1. PbLaSbO₆ (P312, #149): a calculation of effective masses (r2SCAN on HSE06's structure, without spin-orbit coupling) mean hole mass 4.82 mₑ, density-of-states mass of the electrons 0.52 mₑ, electron mass in the lightest direction 0.50 mₑ, electron mass in the heaviest direction 0.63 mₑ, electrons' distance to the next band at their edge 2.35 eV, density-of-states mass of the holes 13.28 mₑ
2. NaLi₃SiO₄ (P4₂, #77): DFT (r2SCAN) formation energy -2.5 eV per atom
3. BaTlIn₂Pb (I4̄m2, #119): DFT (r2SCAN) density 7.93 g/cm³, energy above competing phases 22 meV/atom, cohesive energy 2.78 eV/atom, states at Fermi level 0.33 per eV per atom
4. Mg3Pd3GeSb2 (Imm2), wavelength: 633, thickness: 10: PBEsol, from the optical spectrum plasma energy of the free electrons 5.52 eV
5. NaScTi2N4 (R-3m): DFT (r2SCAN) electronic permittivity by r2SCAN 9.32
6. RbNa(IO3)2 (R3): DFT (r2SCAN) density 4.30 g/cm³, energy above competing phases 23 meV/atom, cohesive energy 3.10 eV/atom
7. Li3Au(OH)2 (Pmmn): r2SCAN+D4 volume 12 Å³ per atom
8. CaNiZnGe₂ (I4̄m2, #119): DFT-PBEsol resistivity at 300 K of a square wire 8 nm wide 25.9 μΩ cm